DFT results

- hydroxylated m-ZrO2(-111), bridging OH coverage 4.5 nm⁻², full inhibitor layer of butylphosphonic acid (bound by BuPO3H2 + OH* → PC4H10O3* + H2O), grafting density 4.5 molecules/nm², 1.33 nm² simulation cell: rev-vdW-DF2//r²SCAN+rVV10 (remark: r2SCAN+rVV10 missed its lab check on layers' densities and losses) reaction energy per molecule, averaged over the layer -1.55 eV, reaction energy for reinstating the most weakly bound molecule in the layer -1.32 eV